BiLaBa$_{2}$O$_{6}$ (R-3)
functional: r2SCAN with spin–orbit coupling
valence spin splitting: 0.00 meV
valence spin splitting coefficient α: 0.00 eV Å
conduction spin splitting: 0.00 meV
conduction spin splitting coefficient α: 0.00 eV Å

RhK$_{2}$O$_{2}$F (P-3m1)
functional: r2SCAN with spin–orbit coupling
valence spin splitting: 0.00 meV
valence spin splitting coefficient α: 0.00 eV Å
conduction spin splitting: 0.00 meV
conduction spin splitting coefficient α: 0.00 eV Å